Calculated properties

The reaction Al* + 3 F* + 3 SiI4(g) → Al vacancy + AlI3(g) + 3 SiFI3(g) at a top Al atom (originally bonded to 3 F and 3 O) on fluorine-passivated α-Al$_2$O$_3$(0001) with 10.2 fluorine atoms per nm² (1.37 nm² cell of a rebuilt version of the surface) was studied in ωB97M-V//r2SCAN+rVV10 (remark: r2SCAN+rVV10 missed its lab check on which materials etch; the starting site has a lower form; the surface has many rebuilt forms, and lower ones may exist), where its overall reaction energy per atom removed equals 3.82 eV.

Within r2SCAN+rVV10, the reaction Hf* + 4 F* + 2 Hacac(g) → Hf vacancy + HfF2(acac)2(g) + 2 HF(g) at a top Hf atom (originally bonded to already come out onto the surface, 6.3 Å from its site, and has 6 F) on fluorinated monoclinic HfO2(-111), with 18.3 F per nm² (in a rebuilt form of the surface, 1.31 nm² cell) (remark: this method missed its lab check on which materials etch; the surface has many rebuilt forms, and lower ones may exist; the surface is metastable, as it has a lower form) is found to have an overall reaction energy per atom removed of 2.27 eV.

The reaction Mg* + 2 Cl* + 2 NMe3(g) → Mg vacancy + MgCl2(NMe3)2(g) at a top Mg atom (originally bonded to 5 Cl) on (10$\bar{1}$4)-oriented MgCl$_2$ surface (1.56 nm² supercell) was studied in r2SCAN+rVV10 (remark: not checked against measurements), where its overall reaction energy per atom removed equals 0.70 eV.

The etch reaction Ru(s) + 2 Hacac(g) → Ru(acac)2(g) + H2(g) of bulk Ru in P63/mmc was studied in RPBE//r2SCAN+rVV10 (remark: only r2SCAN+rVV10 has a lab check's verdict), where its overall reaction energy per atom removed equals 2.38 eV.

The reaction Sc* + 3 F* + 2 Hacac(g) → Sc vacancy + ScF(acac)2(g) + 2 HF(g) at a top Sc atom (originally bonded to 6 F) on ScF$_3$(100) surface at a six-coordinate site (1.62 nm² supercell) was studied in ωB97M-V//r2SCAN+rVV10 (remark: r2SCAN+rVV10 missed its lab check on which materials etch; includes a rearrangement of the surface; the vacancy's form may be peculiar to r2SCAN+rVV10), where its overall reaction energy per atom removed equals 3.27 eV.

The reaction Zn* + 2 F* + 2 NMe3(g) → Zn vacancy + ZnF2(NMe3)2(g) at a top Zn atom (originally bonded to 4 F and 1 O) on fluorinated wurtzite ZnO (10$\bar{1}$0) surface with an F coverage of 11.9 nm⁻² (1.34 nm² supercell) was studied in HSE06-D3(BJ)//r2SCAN+rVV10 (remark: not checked against measurements; the surface is metastable, as it has a lower form), where its overall reaction energy per atom removed equals 0.61 eV.

Within HSE06-D3(BJ)//r2SCAN+rVV10, the reaction Hf* + 4 F* + H2(g) → Hf vacancy + HfHF3(g) + HF(g) at a top Hf atom (originally bonded to 6 F) on (100)-oriented HfF$_4$ surface (1.52 nm² supercell) (remark: r2SCAN+rVV10 missed its lab check on which materials etch) is found to have an overall reaction energy per atom removed of 5.18 eV.

The reaction In* + 3 F* + 3 Hhfac(g) → In vacancy + In(hfac)3(g) + 3 HF(g) at a top In atom (originally bonded to 3 O and 3 F) on F-terminated bixbyite In$_2$O$_3$(111) (3.4 F nm⁻²) (1.78 nm² supercell) was studied in rev-vdW-DF2//r2SCAN+rVV10 (remark: r2SCAN+rVV10 missed its lab check on which materials etch), where its overall reaction energy per atom removed equals 3.95 eV.

Within HSE06-D3(BJ)//r2SCAN+rVV10, the reaction Zn* + 2 Cl* + C2H6(g) → Zn vacancy + ZnCl(C2H5)(g) + HCl(g) at a top Zn atom (originally bonded to 4 Cl) on (100) facet of δ-ZnCl$_2$ (1.82 nm² supercell) (remark: r2SCAN+rVV10 missed its lab check on which materials etch) is found to have an overall reaction energy per atom removed of 4.08 eV.

The etch reaction Ir(s) + 3 Hhfac(g) → Ir(hfac)3(g) + 1.5 H2(g) of bulk Ir in Fm-3m was studied in RPBE//r2SCAN+rVV10 (remark: only r2SCAN+rVV10 has a lab check's verdict), where its overall reaction energy per atom removed equals 1.59 eV.

The reaction Hf* + 4 F* + 2 Sn(acac)2(g) → HfF2(acac)2(g) + 2 SnF(acac)(g) at the added Hf atom (originally bonded to 6 F) on (100) surface of HfF$_4$ with one extra HfF$_4$ unit (1.52 nm² supercell) was studied in RPBE//r2SCAN+rVV10 (remark: r2SCAN+rVV10 missed its lab check on which materials etch), where its overall reaction energy per atom removed equals -1.07 eV.

The reaction Al* + 3 F* + 3 SiCl4(g) → Al vacancy + AlCl3(g) + 3 SiFCl3(g) at a top Al atom (originally bonded to 5 F) on amorphous AlF3 (1.39 nm² cell) was studied in ωB97M-V//r2SCAN+rVV10 (remark: r2SCAN+rVV10 missed its lab check on which materials etch; one site of one small amorphous model), where its overall reaction energy per atom removed equals 3.29 eV.

Within HSE06-D3(BJ)//r2SCAN+rVV10, the etch reaction MgF2(s) + 2 pyridine(g) → MgF2(py)2(g) (py = pyridine) of bulk solid MgF$_2$ in P42/mnm (remark: only r2SCAN+rVV10 has a lab check's verdict) is found to have an overall reaction energy per atom removed of 1.68 eV.

Within RPBE//r2SCAN+rVV10, the reaction Zr* + 4 F* + H2(g) → Zr vacancy + ZrHF3(g) + HF(g) at a top Zr atom (originally bonded to already come out onto the surface, 6.4 Å from its site, and has 6 F) on fluorinated ($\bar{1}$11)-oriented slab of monoclinic ZrO$_2$ with 18.0 × 10¹⁴ fluorine atoms per cm² (1.33 nm² cell of a rebuilt version of the surface) (remark: r2SCAN+rVV10 missed its lab check on which materials etch; the surface has many rebuilt forms, and lower ones may exist; the surface is metastable, as it has a lower form) is found to have an overall reaction energy per atom removed of 3.01 eV.

Within RPBE//r2SCAN+rVV10, the reaction Sn* + 4 F* + 4 CH4(g) → Sn vacancy + Sn(CH3)4(g) + 4 HF(g) at a top Sn atom (originally bonded to 5 O and 1 F) on fluorinated (110) surface of rutile SnO$_2$ bearing 9.3 F atoms per nm² (1.29 nm² supercell) (remark: r2SCAN+rVV10 missed its lab check on which materials etch; sensitive to the slab's thickness; the last uptake includes an O atom's return to its site) is found to have an overall reaction energy per atom removed of 5.83 eV.

The reaction Ni* + 2 Cl* + PF3(g) → Ni vacancy + NiCl2(PF3)(g) at a top Ni atom (originally bonded to 5 Cl) on (10$\bar{1}$4)-oriented NiCl$_2$ surface (1.44 nm² supercell) was studied in rev-vdW-DF2//r2SCAN+rVV10 (remark: not checked against measurements; another spin state is close in energy; its electronic state is in doubt), where its overall reaction energy per atom removed equals 2.12 eV.

Within rev-vdW-DF2//r2SCAN+rVV10, the reaction Cu* + 2 HCl(g) + pyridine(g) → CuCl2(py)(g) + H2(g) (py = pyridine) at the added Cu atom (originally bonded to 3 Cu) on adatom on Cu(111) (1.37 nm² supercell) (remark: not checked against measurements) is found to have an overall reaction energy per atom removed of -0.68 eV.

Within ωB97M-V//r2SCAN+rVV10, the reaction Ga* + 3 F* + 2 H2O(g) → Ga vacancy + GaF(OH)2(g) + 2 HF(g) at a top Ga atom (originally bonded to 3 F and 2 O) on (010) surface of fluorinated β-Ga$_2$O$_3$, 11.6 F atoms/nm² (1.37 nm² supercell) (remark: r2SCAN+rVV10 missed its lab check on which materials etch; the surface is metastable, as it has a lower form) is found to have an overall reaction energy per atom removed of 5.27 eV.

The reaction Al* + 3 F* + Ga(NMe2)3(g) → Al vacancy + AlF2(NMe2)(g) + GaF(NMe2)2(g) at a top Al atom (originally bonded to 4 F and 2 O) on amorphous AlOF (a-AlOF) (1.39 nm² cell of a rebuilt version of the surface) was studied in HSE06-D3(BJ)//r2SCAN+rVV10 (remark: r2SCAN+rVV10 missed its lab check on which materials etch; one site of one small amorphous model), where its overall reaction energy per atom removed equals 5.42 eV.

Within RPBE//r2SCAN+rVV10, the etch reaction Rh(s) + Hacac(g) → Rh(acac)(g) + 0.5 H2(g) of bulk Rh in Fm-3m (remark: only r2SCAN+rVV10 has a lab check's verdict; another spin state is close in energy) is found to have an overall reaction energy per atom removed of 3.47 eV.

The reaction Cu* + 2 Cl* + 2 NMe3(g) → Cu vacancy + CuCl2(NMe3)2(g) at a top Cu atom (originally bonded to 4 Cl) on (001)-oriented CuCl$_2$ surface (1.67 nm² supercell) was studied in HSE06-D3(BJ)//r2SCAN+rVV10 (remark: not checked against measurements; a lower magnetic state may exist; its electronic state is in doubt), where its overall reaction energy per atom removed equals 1.34 eV.

The reaction Zr* + 4 F* + Hacac(g) → Zr vacancy + ZrF3(acac)(g) + HF(g) at a top Zr atom (originally bonded to 6 F) on β-ZrF$_4$($\bar{1}$11) surface (1.80 nm² supercell) was studied in r2SCAN+rVV10 (remark: this method missed its lab check on which materials etch), where its overall reaction energy per atom removed equals 2.52 eV.

Within ωB97M-V//r2SCAN+rVV10, the etch reaction CoCl2(s) + Hhfac(g) → CoCl(hfac)(g) + HCl(g) of bulk CoCl2 in R-3m (remark: only r2SCAN+rVV10 has a lab check's verdict) is found to have an overall reaction energy per atom removed of 2.09 eV.

The reaction Hf* + 4 F* + SiCl4(g) → Hf vacancy + HfF3Cl(g) + SiFCl3(g) at a top Hf atom (originally bonded to 6 F) on amorphous HfOF$_2$ (a-HfOF$_2$) (1.39 nm² supercell) was studied in ωB97M-V//r2SCAN+rVV10 (remark: r2SCAN+rVV10 missed its lab check on which materials etch; one site of one small amorphous model), where its overall reaction energy per atom removed equals 2.72 eV.